| Compound | Symmetry | Case | observed | Functional | Remark | Result |
|---|---|---|---|---|---|---|
| Al2 P1 Sb1 | C2/m | in the unit cell of Ga2PSb | - | HSE06 hybrid DFT | without LO-TO splitting | highest phonon wavenumber at q = 0 (without LO–TO splitting) 303 cm^-1 |
| Sc6InAgZn4 | I4/mmm | - | - | GGA-PBEsol | - | lowest optical phonon frequency at Γ (imaginary shown as negative) 52.22 cm^-1 |
| Ir3 Mn1 | P4/mmm | - | - | PBEsol+SOC | not the ground state | density of states within about 0.4 eV of the Fermi energy 0.992 states/eV per atom; largest single-site spin moment (m_max) 2.346 μB; maximum magnitude of the site-projected orbital moment 0.116 μB |
| SrPtTe | I41md | - | - | r2SCAN meta-GGA | - | lowest optical phonon frequency at Γ (imaginary shown as negative) 30.96 cm^-1 |
| As1 Au1 C2 Mo4 | P-6m2 | in the unit cell of Ta4AuC2As | - | optB88-vdW | - | density of states within about 0.2 eV of the Fermi energy 0.676 states/eV per atom |
| Ir1 Ti1 | Cmmm | (001) biaxial strain, ε = +1.5% | - | MACE-MPA-0 (machine-learned potential) | - | lowest optical phonon frequency at Γ (imaginary shown as negative) 78.01 cm^-1 |
| Ca2SiO4 (dicalcium silicate) | C2/c | - | - | DFT-LDA | - | structural energy difference relative to the Pnma form 44.58 meV atom⁻¹ |
| Li1 Nb1 S3 | Amm2 | - | - | GGA-PBEsol | - | lowest optical phonon frequency at Γ (imaginary shown as negative) -135.7 cm^-1 |
| Cd4 Hg1 Se5 | R3m | P = 8 GPa | - | HSE06 hybrid DFT | - | lattice parameter a 4.181 Å; lattice constant c 51.10 Å; D_calc 6.729 g/cc; mean nearest-neighbour (NN) spacing 2.557 Å; shortest center-to-vertex distance in the Cd coordination polyhedron 2.554 Å; distance from cadmium to the furthest atom in its first coordination sphere 2.559 Å |
| Ba2 F1 N1 | R-3m | (0001) biaxial strain, ε = +0.8% | - | r2SCAN meta-GGA | doubtful | ε∞ (isotropic average) 4.827; orientationally averaged refractive index in the long-wavelength limit 2.197 |
| LiInSeS | I212121 | - | - | SevenNet-l3i5 (machine-learned potential) | - | lowest optical phonon frequency at Γ (imaginary shown as negative) 74.58 cm^-1 |
| Mg3 Rh4 V1 | R-3m | - | - | GGA-PBEsol | - | ΔHf -0.46 eV atom⁻¹ |
| Ni1 Sb1 Ta1 | P6_3/mmc | - | - | HSE06 hybrid DFT | doubtful | density of states within about 0.2 eV of the Fermi energy 0.555 states/eV per atom |
| Cd1 Mg3 Se6 Zn2 | P3m1 | - | - | WC | - | V/N 25.7 Å³/atom |
| Ge1 Si1 | Iba2 | - | Si0.5Ge0.5 (alloy, amorphous): optical gap 1.43 eV (film, hydrogenated a-Si,Ge:H, about 50 at.% Ge, magnetron sputtered, Tauc plot) | HSE06 hybrid DFT | - | calculated band gap 0.00 eV |
| Al1 Mo1 V4 | P4/mmm | - | - | r2SCAN meta-GGA | - | ΔHf -0.14 eV atom⁻¹ |
| EuC2 | I4/mmm | +3% biaxial strain in the (001) plane, other dimensions held | - | GGA-PBEsol | - | calculated band gap 0.00 eV |
| In1 S3 Sc1 | P2_1/m | uniaxial strain ∥ [010]: +1.5% | - | DD-RSH-CAM | - | calculated lowest direct bandgap 3.409 eV |
| LaZnSi | P63/mmc | - | - | GGA-PBEsol | - | second-order elastic constant C33 122.2 GPa; second-order elastic constant C44 63.77 GPa; νH 0.207; polycrystalline longitudinal sound velocity 5.293 km s⁻¹; transverse wave speed cT in a polycrystalline solid 3.217 km s⁻¹; Debye temperature from elastic constants 379.2 K |
| As1 Cu1 Na1 O4 | I-4 | - | - | HSE06 hybrid DFT | - | largest single-site spin moment (m_max) 0.795 μB |
| NbIr | P4/mmm | -0.8% biaxial strain in the (110) plane | - | GGA-PBEsol | without LO-TO splitting | highest phonon wavenumber at q = 0 (without LO–TO splitting) 211 cm^-1 |
| F1 In1 Mo1 O4 | C2/m | uniaxial strain ∥ [001]: +3% | - | DD-r2SCANH | - | calculated lowest direct bandgap 7.491 eV |
| BaTeSe2 | P4mm | -1% biaxial strain in the (001) plane | - | HSE06 hybrid DFT | - | calculated band gap 0.00 eV |
| half-Heusler NaMgP | - | - | - | r2SCAN meta-GGA | - | V/N 21.0 Å³/atom |
| Ge1 Pb2 Te3 | C2/m | in the unit cell of GeSn2Te3 | - | GGA-PBEsol | without LO-TO splitting | highest phonon wavenumber at q = 0 (without LO–TO splitting) 150 cm^-1 |
| P2 Ru3 Ti2 | R3m | - | - | GGA-PBEsol | - | lowest optical phonon frequency at Γ (imaginary shown as negative) 144.4 cm^-1 |
| Mo1 V3 | C2/m | - | - | HSE06 hybrid DFT | - | density of states within about 0.4 eV of the Fermi energy 0.832 states/eV per atom |
| Ir7 Mo1 | Fm-3m | - | - | rSCAN | - | V/N 14.4 Å³/atom |
| Al2 As2 In1 P1 | Pm | - | - | r2SCAN meta-GGA | without LO-TO splitting | highest phonon wavenumber at q = 0 (without LO–TO splitting) 431 cm^-1 |
| LuCuNO | P4/mmm | - | - | r2SCAN meta-GGA | - | D_calc 9.592 g/cc; mean nearest-neighbour (NN) spacing 2.141 Å; lattice parameter a 3.295 Å; lattice constant c 4.282 Å; average Cu-site bond length (6 nearest neighbors) 2.267 Å |
| Ga1 Ti3 Zn2 | P-3m1 | - | - | PET-OMat-S (machine-learned potential) | - | lowest optical phonon frequency at Γ (imaginary shown as negative) 90.26 cm^-1 |
| Mg1 Sn8 | I4/mmm | - | - | PET-OMat-S (machine-learned potential) | - | ΔHf 0.01 eV atom⁻¹ |